A complex of a Li atom occupying a Zn lattice site and a Sn atom occupying a Ga lattice site in monoclinic GaInO4Zn (#10) (Ga and Zn ordered in rows, charge +1, spin 1/2, about C1 symmetry, nucleus: Zn with 4 O at 1.92 to 1.97 Å, 2.57 Å from the atom with the most spin) was studied in PBEsol on HSE06 geometries, where its quadrupole coupling constant of ⁶⁷Zn equals -7.12 MHz and its net unpaired spin inside the atomic Voronoi polyhedron equals 0.022 electrons.
Within DD-PBE0 on HSE06 geometries, a Tc atom occupying a Zn lattice site in zincite (OZn) (charge +1, spin 2, about Cs symmetry, nucleus: Zn with 4 O at 1.95 to 2.01 Å, 3.06 Å from the atom with the most spin) is found to have a quadrupole coupling constant of ⁶⁷Zn of 17.4 MHz and a net unpaired spin inside the atomic Voronoi polyhedron of 0.005 electrons.